Calculated properties

α-cristobalite SiO2(101) with 2.4 OSiMe3 and 2.4 OH per nm², band of the umbrella of CH3 bonded to Si (12 modes per cell), 1.6 nm² cell; rev-vdW-DF2 (remark: not checked against measurements; one of several forms of this termination); infrared band strength per cell for out-of-plane polarisation 65 km/mol
the reaction CH3C(CH3)NCCH3* → CH3C(CH2)NCCH3* + H* on Si-terminated CoSi2(111); r2SCAN+rVV10//rev-vdW-DF2 (remark: the same calculation in rev-vdW-DF2 missed its lab check); forward barrier E<sub>a</sub>,fwd, referenced to the adsorbed reactant 0.92 eV
clean (111) surface of rhodium, surface Rh atom (bonded to 9 Rh, and to O of the adsorbate; 0.1 Å above the adsorbate-free surface's top heavy atom; one of 3 alike) beside intact adsorbed Si(OEt)4, surface coverage 1.01 nm⁻²; r2SCAN+rVV10; shortest Rh-Rh bond distance 2.67 Å; max. Rh-Rh bond distance 2.72 Å; Rh(surface)-O(adsorbate) bond distance 2.34 Å
splitting of IrH(CO)<sub>4</sub>* into co-products IrH(CO)<sub>3</sub>* and CO* on the (111) face of iridium; optB88-vdW//rev-vdW-DF2 (remark: the same calculation in rev-vdW-DF2 missed its lab check; it probably has a faster way to split; no saddle, as the path falls straight to the products; a reactant or product has no intact minimum); E<sub>max</sub>(proposed path) − E(gas-phase reactant) -3.16 eV
monoclinic hafnia, fluorine on the oxygen site paired with an interstitial hydrogen atom, at the O site with 3 Hf neighbors (average distance 2.08 Å), spin moment 0 μB in the +2 charge state and 1 μB in the +1 charge state; DD-r2SCAN (remark: one charge is never the lowest (negative U); the pair isn't bound at some charges; the host also self-traps holes; such values missed their lab check); vertical emission energy for radiative hole capture at charge state +1 4.71 eV
bare Ru(0001), reaction AlEt3 → AlEt2* + Et* (AlEt3 = triethylaluminium) at a full inhibitor layer of (dimethylamino)trimethylsilane (bound by SiMe3(NMe2) → SiC5H14N* + ½ H2; 1.9 per nm²), 1.57 nm² cell, gas at 10 Pa; transition-state theory on rev-vdW-DF2//r2SCAN+rVV10 (remark: not checked against measurements; from a constrained structure, not a true saddle; the inhibitors move aside, over an unknown barrier; the top may be a constrained point on the way into the layer; with estimated vibrations); Arrhenius parameter E<sub>a</sub> for the rate constant from the adsorbed state at 250 °C 1.08 eV; log10 of the first-order rate constant for reaction of the adsorbed species, in s⁻¹, at 250 °C 4.0; log10 of the rate constant of the reverse reaction in s⁻¹ at 250 °C 0.6; log10 of the site-normalised forward rate (s⁻¹) at 250 °C, reverse step neglected -4.2
GaN (gallium nitride), copper on the gallium site, charge 0, spin 1, about Cs symmetry, nucleus: Cu with 4 N at 1.96 to 1.99 Å, part of the defect and with the most spin; HSE; atomic spin population (Voronoi partitioning) 0.837 electrons; l = 0 projected spin population in the atom's PAW sphere -0.009 electrons; spin-up minus spin-down p occupation in the atom's PAW sphere 0.030 electrons; atomic d spin population ρ<sub>d</sub> (PAW sphere) 0.787 electrons
CHC* adlayer on Sc–Si-terminated ScSi(010) (axis lengths c < a < b), surface cell area 1.16 nm²; RPBE//rev-vdW-DF2 (remark: not checked against measurements; the surface itself rearranges); mean formation energy per adsorbate at 7.7 per nm², against CH<sub>4</sub>(g) and H<sub>2</sub>(g) 4.14 eV
O in place of one W atom 3.1 Å below the Si-terminated tetragonal WSi2(112) surface, O relaxes off the site; RPBE on rescaled rev-vdW-DF2 geometries (remark: the same calculation in rev-vdW-DF2 missed its lab check on pure metals); E<sub>f</sub>(O_W) referenced to H<sub>2</sub>O(g) − H<sub>2</sub>(g) and solid W 2.83 eV; impurity segregation energy, E(this site) − E(same site type 5.1 Å deep) -0.78 eV
antipolar orthorhombic Pbca Hf<sub>0.5</sub>Zr<sub>0.5</sub>O<sub>2</sub> with a gadolinium cation fraction of 6.25% and a compensating oxygen-vacancy concentration of 1.56% of O sites, film constrained in plane to the (111) net of the polar phase, biaxially strained by +2%, own lowest-energy orientation, alloy modeled by one Hf<sub>15</sub>Zr<sub>15</sub>Gd<sub>2</sub>O<sub>63</sub> SQS; HSE06 on r2SCAN+rVV10 geometries (remark: not checked against measurements); energy difference from the polar Pca2_1 film, E − E<sub>film</sub>(Pca2_1) -2.6 meV per formula unit
Cu<sub>2</sub>TiAl (Fm-3m, cubic); LAK (remark: not checked against measurements); specific Sharvin conductance, (001) plane 0.599 ×10¹⁵ S/m²; specific Sharvin conductance, (110) plane 0.642 ×10¹⁵ S/m²; specific Sharvin conductance, (111) plane 0.687 ×10¹⁵ S/m²; average Sharvin conductance per unit area over all plane orientations 0.650 ×10¹⁵ S/m²
amorphous In-Ga-Zn-O (In:Ga:Zn = 1:1:4), O atom (bonded to 1 Ga and 3 Zn; 3.12 Å from the defect) at an O vacancy holding one H (charge +1; as H on metal; the missing O was bonded to 1 In and 3 Zn; nearest metals Zn at 1.9 Å, Zn at 1.9 Å, Zn at 1.9 Å, In at 2.4 Å and Zn at 3.4 Å); LAK on r2SCAN geometries (remark: such values missed their lab check; a learned potential made the glass); ¹⁷O quadrupole coupling constant (C_Q) 2.33 MHz
F atom adsorbed on Mo(110) at an I precoverage of 6.2 nm⁻², surface cell area 1.12 nm²; RPBE//rev-vdW-DF2 (remark: the same calculation in rev-vdW-DF2 missed its lab check on clean surfaces); adsorption energy E<sub>ads</sub> (negative = bound) -4.25 eV; weakening of adsorption relative to the clean surface (positive if weaker) 0.37 eV
α-aluminum oxide, chlorine on the oxygen site paired with chlorine on the oxygen site, net charge 0 e; r²SCAN (remark: such values missed their lab check, which had only other elements); initial-state chemical shift of the aluminum 2p binding energy for one atom 4.0 Å from the centre of the defect, referenced to the perfect lattice -0.88 eV
bulk solid InF<sub>3</sub> (R-3c), etch reaction InF3(s) + 2 HBr(g) → InFBr2(g) + 2 HF(g); r2SCAN+rVV10; overall ΔE per removed atom 1.95 eV
β-Si3N4 (P63/m), Pt on Si's site, net spin 1 μB at charge +1 and 0 μB at charge 0; DD-r2SCAN (remark: a lower electronic state was found; such barriers missed their lab check, and real ones can be far lower); classical h⁺ capture barrier (CCD curve crossing, q<sub>initial</sub> = 0) 0.24 eV; nonradiative hole capture barrier in the Marcus approximation, charge state 0 before capture 0.19 eV
2H-tungsten diselenide, vacancy on the selenium sublattice paired with an interstitial hydrogen atom, 2H polytype, at the measured lattice, charge +1, atom: W with 1 H at 2.05 Å and 5 Se at 2.51 to 2.53 Å, 2.0 Å from the defect; PBEsol ΔSCF on r2SCAN geometries (remark: such values missed their lab check, which had only other elements; less sure, as charge may have moved towards the hole); change in tungsten 4f binding energy from its perfect-crystal value 0.53 eV
amorphous In-Ga-Zn-O (In:Ga:Zn = 2:1:1), In atom (bonded to 5 O; 3.46 Å from the defect) at interstitial H (charge -1; as H on metal; nearest metals Ga at 1.5 Å, In at 2.3 Å, In at 2.9 Å, In at 3.1 Å and In at 3.3 Å); LAK on r2SCAN geometries (remark: such values missed their lab check, which had only other elements; a learned potential made the glass; usually not the lowest form at this charge; includes a lasting rearrangement of the glass); ¹¹⁵In NMR quadrupolar coupling parameter C_Q -306 MHz
clean (110) surface of tungsten, surface W atom (bonded to 10 W, and to N of the adsorbate; 0.1 Å above the adsorbate-free surface's top heavy atom) beside intact adsorbed SiMe3(NMe2), surface coverage 0.88 nm⁻²; r2SCAN+rVV10; shortest W-W bond distance 2.74 Å; max. W-W bond distance 3.19 Å; W(surface)-N(adsorbate) bond distance 2.41 Å
diamond(111), with one H on each top C atom, reaction C-H* + Hf(NMe2)4 → C-Hf(NMe2)3* + HNMe2 (ligand exchange on a hydrogen-ended surface), 0.88 nm² surface cell; rev-vdW-DF2//r2SCAN+rVV10 (remark: not checked against measurements); reaction energy from separated reactants to separated products 1.35 eV; best-site reaction energy including product desorption, from separated reactants to separated products (best of the sites found) 1.26 eV
sulfur substituted for nickel at the (111) twin boundary in MnP-structured NiSi, one segregated atom for every 1.14 nm² of boundary; r²SCAN (remark: not checked against measurements; the cut leaves faces that lie above the crystal's plain ones); change in ideal work of separation per segregant atom, Rice-Wang thermodynamic model, segregant remaining at its as-fractured site (negative if embrittling) -2.54 eV; Δ(2γ_int), solute left at its as-cleaved site -0.36 J/m²; FS segregation energy of the solute from a substitutional site in bulk NiSi, solute remaining at the site exposed by cleavage (negative = bound) -4.24 eV
aqueous cleavage of the Hf-O bond of Hf(OH)3-OZr(OH)3 (a cluster model of doped or mixed HfO2) by HCl, with 3 extra waters treated explicitly, 1 mol L⁻¹ preassembled etchant, metal first coordinates the incoming group; PBE0-D3(BJ)/SMD//B3LYP-D4 (remark: this method missed its lab check; the change with temperature is unreliable; the metal has fewer neighbors than in many solids, so may react far more easily than its film; the metal may hold too few waters; ωB97M-V's barriers on metals are below measured ones; forms with a further bridge, which can be much lower, were left out); per-bond log10 TST rate (rate in s⁻¹) for 1 M preassociated etchant at T = 80 °C 3.4
bare Ru(0001) versus amorphous SiO2 with 4.1 OH per nm², initial uptake of bis(2,4-dimethylpentadienyl)ruthenium after the inhibitor acetylacetone (enol) (100 Pa; a full layer wherever it stays), precursor at 10 Pa; transition-state theory on optB88-vdW//r2SCAN+rVV10 (no better than guessing on published processes) (remark: r2SCAN+rVV10 missed its lab check on sticking probabilities; first steps on ideal surfaces, not a film's selectivity; one patch of a glass that a learned potential made; the slab has a lower form; this approach missed its lab check on selectivity; uptake on Ru(0001) may be too high; uptake on SiO2 is rough); decadic logarithm of the uptake rate ratio r(Ru(0001))/r(SiO<sub>2</sub>) at 250 °C -2.2; decadic logarithm of the uptake rate ratio r(Ru(0001))/r(SiO<sub>2</sub>) at 350 °C -2.4
monoclinic (P21/c) ZrO<sub>2</sub> where La and Ge occupy 6.25% and 3.12% of the cation sites and compensating vacancies occupy 1.56% of the O sites, fully relaxed, single Zr<sub>29</sub>La<sub>2</sub>GeO<sub>63</sub> SQS; HSE06 on r2SCAN+rVV10 geometries (remark: not checked against measurements); energy relative to the polar o-phase (Pca2_1) -42.5 meV per formula unit